Calculations on an O atom (bonded to 1 In and 2 Ga; 3.38 Å from the defect) at interstitial H (charge +1; as a hydroxyl; nearest metals Ga at 2.5 Å, In at 2.7 Å, In at 3.0 Å, In at 3.3 Å and Zn at 3.5 Å) in amorphous In-Ga-Zn-O (In:Ga:Zn = 2:1:1) with r2SCAN meta-GGA (remark: not checked against measurements; a learned potential made the glass; without the cell's charged background, about 0.2 eV higher per unit of positive charge; with the core hole its sign may differ) yield an O 1s BE shift (initial state only) vs. mean O BE of the defect-free film of 0.14 eV and an initial-state contribution to the O 1s binding energy shift, referenced to the same atom with no defect present of 0.27 eV.
Calculations on an O atom (bonded to 3 In and 1 Zn; 3.13 Å from the defect) at an O vacancy (charge 0; the missing O was bonded to 2 In and 1 Zn; nearest metals In at 1.7 Å, In at 2.0 Å, Zn at 2.6 Å, Ga at 3.4 Å and Ga at 3.7 Å) in amorphous InGaZnO4 with r2SCAN meta-GGA (remark: not checked against measurements; a learned potential made the glass; with the core hole its sign may differ) yield an O 1s BE shift (initial state only) vs. mean O BE of the defect-free film of 0.43 eV and an initial-state contribution to the O 1s binding energy shift, referenced to the same atom with no defect present of 0.03 eV.
With r2SCAN meta-GGA, we obtain for an O atom (bonded to 3 In and 1 Ga; 3.45 Å from the defect) at an O vacancy holding one H (charge -1; as H on metal; the missing O was bonded to 1 Ga and 2 Zn; nearest metals Zn at 1.6 Å, Zn at 1.9 Å, Ga at 2.0 Å, Zn at 2.9 Å and Ga at 3.3 Å) in amorphous In-Ga-Zn-O (In:Ga:Zn = 1:1:2) (remark: not checked against measurements; a learned potential made the glass; it may ionize in a larger cell; metals trap two of the electrons, and in HSE06 such forms are almost never as stable as charge +1; without the cell's charged background, about 0.2 eV higher per unit of positive charge; with the core hole its sign may differ) an O 1s BE shift (initial state only) vs. mean O BE of the defect-free film of 0.35 eV and an initial-state contribution to the O 1s binding energy shift, referenced to the same atom with no defect present of -0.01 eV.
Calculations on an O atom (bonded to 3 In and 1 Zn; 3.76 Å from the defect) at interstitial H (charge +1; as a hydroxyl; nearest metals In at 2.6 Å, In at 2.7 Å, Zn at 2.7 Å, Zn at 2.8 Å and Zn at 3.0 Å) in amorphous In-Ga-Zn oxide (In:Ga:Zn = 2:1:2) with r2SCAN meta-GGA (remark: not checked against measurements; a learned potential made the glass; without the cell's charged background, about 0.2 eV higher per unit of positive charge; with the core hole its sign may differ) yield an O 1s BE shift (initial state only) vs. mean O BE of the defect-free film of 0.44 eV and an initial-state contribution to the O 1s binding energy shift, referenced to the same atom with no defect present of 0.28 eV.
With r2SCAN meta-GGA, we obtain for an O atom (bonded to 2 In, 1 Ga and 1 Zn; to 2 In and 1 Zn without the defect; 2.49 Å from the defect) at interstitial H (charge -1; as H on metal; nearest metals In at 1.8 Å, In at 2.1 Å, Zn at 2.5 Å, Ga at 2.5 Å and Zn at 3.2 Å) in amorphous In-Ga-Zn-O (In:Ga:Zn = 4:2:3) (remark: not checked against measurements; a learned potential made the glass; usually not the lowest form at this charge; without the cell's charged background, about 0.2 eV higher per unit of positive charge; with the core hole its sign may differ) an O 1s BE shift (initial state only) vs. mean O BE of the defect-free film of -0.15 eV and an initial-state contribution to the O 1s binding energy shift, referenced to the same atom with no defect present of -0.01 eV.
Calculations on an O atom (bonded to 1 In and 3 Zn; 3.34 Å from the defect) at interstitial H (charge +1; as a hydroxyl; nearest metals In at 2.6 Å, In at 2.7 Å, In at 2.8 Å, Ga at 2.8 Å and In at 2.9 Å) in amorphous In-Ga-Zn oxide (In:Ga:Zn = 3:1:2) with r2SCAN meta-GGA (remark: not checked against measurements; a learned potential made the glass; without the cell's charged background, about 0.2 eV higher per unit of positive charge; with the core hole its sign may differ) yield an O 1s BE shift (initial state only) vs. mean O BE of the defect-free film of 0.39 eV and an initial-state contribution to the O 1s binding energy shift, referenced to the same atom with no defect present of 0.04 eV.
Calculations on an O atom (bonded to 4 In; 3.26 Å from the defect) at interstitial H (charge +1; as a hydroxyl; nearest metals In at 2.5 Å, In at 2.5 Å, In at 2.6 Å, In at 2.7 Å and In at 2.8 Å) in In₂O₃ in the amorphous phase with r2SCAN meta-GGA (remark: not checked against measurements; a learned potential made the glass; without the cell's charged background, about 0.2 eV higher per unit of positive charge; with the core hole its sign may differ) yield an O 1s BE shift (initial state only) vs. mean O BE of the defect-free film of 0.27 eV and an initial-state contribution to the O 1s binding energy shift, referenced to the same atom with no defect present of 0.19 eV.
With r2SCAN meta-GGA, we obtain for an O atom (bonded to 3 In; 3.86 Å from the defect) at interstitial H (charge -1; as a hydroxyl; nearest metals Ga at 2.4 Å, In at 2.5 Å, Ga at 2.6 Å, In at 2.6 Å and In at 2.7 Å) in a-In-Ga-O (cation ratio In:Ga = 2:1) (remark: not checked against measurements; a learned potential made the glass; metals trap two of the electrons, and in HSE06 such forms are almost never as stable as charge +1; without the cell's charged background, about 0.2 eV higher per unit of positive charge; with the core hole its sign may differ) an O 1s BE shift (initial state only) vs. mean O BE of the defect-free film of -0.36 eV and an initial-state contribution to the O 1s binding energy shift, referenced to the same atom with no defect present of 0.04 eV.
Calculations on an O atom (bonded to 2 Ga and 2 Zn; 3.49 Å from the defect) at an O vacancy (charge 0; the missing O was bonded to 1 Ga and 2 Zn; nearest metals Ga at 1.6 Å, Zn at 1.6 Å, Zn at 1.7 Å, Zn at 3.2 Å and Ga at 3.3 Å) in a-Ga-Zn-O (cation ratio Ga:Zn = 1:5) with r2SCAN meta-GGA (remark: not checked against measurements; a learned potential made the glass; with the core hole its sign may differ) yield an O 1s BE shift (initial state only) vs. mean O BE of the defect-free film of 0.51 eV and an initial-state contribution to the O 1s binding energy shift, referenced to the same atom with no defect present of 0.06 eV.
With r2SCAN meta-GGA, we obtain for an O atom (bonded to 2 Ga and 1 Zn; 3.90 Å from the defect) at interstitial H (charge +1; as a hydroxyl; nearest metals Zn at 2.4 Å, Zn at 2.4 Å, Zn at 2.5 Å, Ga at 2.6 Å and Ga at 2.7 Å) in amorphous Ga-Zn oxide (Ga:Zn = 1:1) (remark: not checked against measurements; a learned potential made the glass; includes a lasting rearrangement of the glass; without the cell's charged background, about 0.2 eV higher per unit of positive charge; with the core hole its sign may differ) an O 1s BE shift (initial state only) vs. mean O BE of the defect-free film of 0.31 eV and an initial-state contribution to the O 1s binding energy shift, referenced to the same atom with no defect present of 0.66 eV.
With r2SCAN meta-GGA, we obtain for an O atom (bonded to 3 Ga; to 4 Ga without the defect; 2.26 Å from the defect) at an O vacancy holding two H (charge 0; as two H on metals; the missing O was bonded to 2 Ga and 2 Zn; nearest metals Zn at 1.8 Å, Ga at 2.0 Å, Ga at 2.1 Å, Zn at 2.3 Å and Ga at 3.3 Å) in a-Ga-Zn-O (cation ratio Ga:Zn = 5:1) (remark: not checked against measurements; a learned potential made the glass; with the core hole its sign may differ) an O 1s BE shift (initial state only) vs. mean O BE of the defect-free film of -0.23 eV and an initial-state contribution to the O 1s binding energy shift, referenced to the same atom with no defect present of -0.05 eV.
With r2SCAN meta-GGA, we obtain for an O atom (bonded to 3 Ga and 1 Zn; 3.11 Å from the defect) at an O vacancy holding one H (charge -1; as H on metal; the missing O was bonded to 1 In and 2 Ga; nearest metals Ga at 1.7 Å, In at 1.8 Å, Ga at 2.3 Å, Ga at 3.2 Å and Ga at 3.3 Å) in amorphous In-Ga-Zn-O (In:Ga:Zn = 1:4:1) (remark: not checked against measurements; a learned potential made the glass; metals trap two of the electrons, and in HSE06 such forms are almost never as stable as charge +1; without the cell's charged background, about 0.2 eV higher per unit of positive charge; with the core hole its sign may differ) an O 1s BE shift (initial state only) vs. mean O BE of the defect-free film of 0.35 eV and an initial-state contribution to the O 1s binding energy shift, referenced to the same atom with no defect present of -0.06 eV.
With r2SCAN meta-GGA, we obtain for an O atom (bonded to 1 In and 3 Zn; 2.99 Å from the defect) at an O vacancy holding one H (charge -1; as H on metal; the missing O was bonded to 1 In, 1 Ga and 1 Zn; nearest metals Ga at 2.0 Å, In at 2.1 Å, Zn at 2.4 Å, In at 3.2 Å and Zn at 3.5 Å) in amorphous In-Ga-Zn-O (In:Ga:Zn = 1:1:4) (remark: not checked against measurements; a learned potential made the glass; it may ionize in a larger cell; metals trap two of the electrons, and in HSE06 such forms are almost never as stable as charge +1; without the cell's charged background, about 0.2 eV higher per unit of positive charge; with the core hole its sign may differ) an O 1s BE shift (initial state only) vs. mean O BE of the defect-free film of -0.17 eV and an initial-state contribution to the O 1s binding energy shift, referenced to the same atom with no defect present of -0.02 eV.
With r2SCAN meta-GGA, we obtain for an O atom (bonded to 1 In, 2 Ga and 1 Zn; 3.13 Å from the defect) at interstitial H (charge -1; as H on metal; nearest metals Zn at 1.7 Å, Zn at 2.1 Å, Ga at 2.5 Å, In at 3.2 Å and Zn at 3.4 Å) in amorphous In-Ga-Zn-O (In:Ga:Zn = 1:3:2) (remark: not checked against measurements; a learned potential made the glass; usually not the lowest form at this charge; without the cell's charged background, about 0.2 eV higher per unit of positive charge; with the core hole its sign may differ) an O 1s BE shift (initial state only) vs. mean O BE of the defect-free film of 0.56 eV and an initial-state contribution to the O 1s binding energy shift, referenced to the same atom with no defect present of 0.35 eV.
Calculations on an O atom (bonded to 2 In, 1 Ga and 1 Zn; 3.94 Å from the defect) at interstitial H (charge +1; as a hydroxyl; nearest metals Ga at 2.3 Å, Ga at 2.5 Å, Ga at 2.6 Å, In at 2.7 Å and In at 3.5 Å) in amorphous In-Ga-Zn-O (In:Ga:Zn = 2:2:1) with r2SCAN meta-GGA (remark: not checked against measurements; a learned potential made the glass; includes a lasting rearrangement of the glass; without the cell's charged background, about 0.2 eV higher per unit of positive charge; with the core hole its sign may differ) yield an O 1s BE shift (initial state only) vs. mean O BE of the defect-free film of 0.67 eV and an initial-state contribution to the O 1s binding energy shift, referenced to the same atom with no defect present of 0.05 eV.
With r2SCAN meta-GGA, we obtain for an O atom (bonded to 1 In and 3 Zn; 3.07 Å from the defect) at interstitial H (charge -1; as H on metal; nearest metals Zn at 1.6 Å, Zn at 1.7 Å, Zn at 2.7 Å, Zn at 2.7 Å and Zn at 2.8 Å) in a-In-Zn-O (cation ratio In:Zn = 1:5) (remark: not checked against measurements; a learned potential made the glass; usually not the lowest form at this charge; without the cell's charged background, about 0.2 eV higher per unit of positive charge; with the core hole its sign may differ) an O 1s BE shift (initial state only) vs. mean O BE of the defect-free film of 0.17 eV and an initial-state contribution to the O 1s binding energy shift, referenced to the same atom with no defect present of -0.02 eV.
Calculations on an O atom (bonded to 2 Ga and 1 Zn; 2.89 Å from the defect) at an O vacancy (charge 0; the missing O was bonded to 1 Ga and 2 Zn; nearest metals Zn at 1.3 Å, Ga at 1.8 Å, Zn at 2.8 Å, Ga at 3.0 Å and Zn at 3.1 Å) in a-Ga-Zn-O (cation ratio Ga:Zn = 2:1) with r2SCAN meta-GGA (remark: not checked against measurements; a learned potential made the glass; includes a lasting rearrangement of the glass; with the core hole its sign may differ) yield an O 1s BE shift (initial state only) vs. mean O BE of the defect-free film of -0.52 eV and an initial-state contribution to the O 1s binding energy shift, referenced to the same atom with no defect present of -0.12 eV.
Calculations on an O atom (bonded to 3 In and 1 Ga; 3.83 Å from the defect) at interstitial H (charge -1; as a hydroxyl; nearest metals In at 2.5 Å, In at 2.6 Å, In at 2.8 Å, In at 2.8 Å and Zn at 3.4 Å) in amorphous In-Ga-Zn-O (In:Ga:Zn = 10:1:1) with r2SCAN meta-GGA (remark: not checked against measurements; a learned potential made the glass; it may ionize in a larger cell; metals trap two of the electrons, and in HSE06 such forms are almost never as stable as charge +1; without the cell's charged background, about 0.2 eV higher per unit of positive charge; with the core hole its sign may differ) yield an O 1s BE shift (initial state only) vs. mean O BE of the defect-free film of -0.26 eV and an initial-state contribution to the O 1s binding energy shift, referenced to the same atom with no defect present of -0.04 eV.